DFT results

formula & symmetry & system & method & result \\
\hline
Y$_6$Rh$_5$Pd & Cmmm, No. 65 & (010) face, t$_{film}$ = 21.5 Å & DFT (PBEsol) & surface energy 1.39 J/m2 \\
Fr3As & P63/mmc & neutral As vacancy, 24-atom cell & r2SCAN meta-GGA & mean outward shift of the defect site's first shell of neighbours 0.123 Å; largest shift of a host atom 0.214 Å \\
Rb$_2$KMnF$_6$ & I4/m, No. 87 & neutral V$_\text{Rb}$, 30-atom host supercell & DFT (PBEsol) & net spin moment of the cell 11 μB; largest spin moment on one atom 3.327 μB \\
CaSnTeO$_6$ & P312, No. 149 & - & MS2 & calculated band gap 3.19 eV \\